[r²SCAN] NbIr in No. 123, W incorporated on the Nb sublattice, 12.5% W doping: a = 2.861 angstrom, length of lattice vector c = 3.852 angstrom, mean dopant-site bond length (CN = 12) = 2.781 angstrom, ΔV_atom/V_atom = -0.513 %
[HSE12] MgCdSSe in No. 156, (11-20) surface plane, d_slab = 6.3 Å: calculated energy band gap = 3.69 eV
[HSE12s] Ra2TlTaO6 in Fm-3m, (110) surface, 12.0 Å film (remark: doubtful: it includes the strain energy of another functional's geometry): specific surface energy = 1.10 J m-2
[r²SCAN] Rh3Si in No. 140, (101) surface plane, d_slab = 4.3 Å: calculated energy band gap = 0.00 eV
[r2SCAN+D3(BJ)] Hf3S4Se2 in No. 157, neutral native S interstitial, 27-atom cell, chemical potentials of the pure elements: formation energy E_f = 1.45 eV
[PBEsol] MgHgS2 in Pna21: transverse elastic wave velocity in the polycrystal = 1.806 km/s, Debye temperature from elastic constants = 210.5 K
[HSE06] Hg3Zn5S5Se3 in P3m1, neutral Se interstitial, 48-atom cell: calculated max. energy gap near E_F = 0.902 eV, calculated HOMO-LUMO gap = 0.902 eV
[HSE06] Zr3N2 in No. 71, (010) surface plane, d_slab = 9.0 Å: E_vac − E_F = 3.06 eV
[HSE06] Sc3InN4 in No. 59, (001) surface plane, d_slab = 12.7 Å: calculated energy band gap = 0.73 eV
[HSE06] MgPb2Sn2S5 in No. 160: heat of formation = -0.64 eV per atom
[r2SCAN+SOC] Sc3CAs in No. 63 (remark: doubtful: it includes the strain energy of another functional's geometry): heat of formation = -1.06 eV per atom
[PBEsol] titanite-type CaAlSiO4F: bulk modulus B = 131 GPa